DFT results

Compound	Case	Theory	Remark	Result
gas-phase protolysis of SiH2(N(CH3)2)(OH) with H2O to SiH(N(CH3)2)(OH)2 + H2	-	ωB97M-V//ωB97X-D3(BJ)	this method missed its lab check on activation energies	ΔH‡(298 K) relative to separated reactants on the singlet surface 113.5 kJ mol⁻¹
amorphous Ga-Zn-O with Ga:Zn = 2:1	O atom (bonded to 2 Ga; 3.42 Å from the defect) at an O vacancy with one H 2.2 Å away (charge -1; as H on metal; the missing O was bonded to 2 Ga and 1 Zn; the metals nearest to the vacant site are Ga at 1.2 Å, Zn at 1.9 Å, Ga at 2.4 Å, Ga at 2.7 Å and Zn at 3.1 Å)	r²SCAN	not checked against measurements; a learned potential made the glass; metals trap two of the electrons; without the cell's charged background, about 0.2 eV higher per unit of positive charge; with the core hole its sign may differ	O 1s binding energy shift in the initial-state approximation, relative to the O mean in the pristine film -0.47 eV; defect-induced initial-state shift in the O 1s binding energy of the same atom -0.06 eV